ordered Si₀.₅Ge₀.₅ (F4̄3m, no. 216), Si primary knock-on atom (PKA), PKA bonded to 4 Ge, 144-atom supercell, T = 0 K, recoil about 3° off [1̄1̄1̄] and 68° from the direction to a bonded neighbor, impact parameter 2.1 Å with the Ge atom 4.1 Å ahead, single trajectory at a PKA energy of 9.95 eV
functional: r2SCAN molecular dynamics
recoil atom displacement after 415.33 fs: 4.69 Å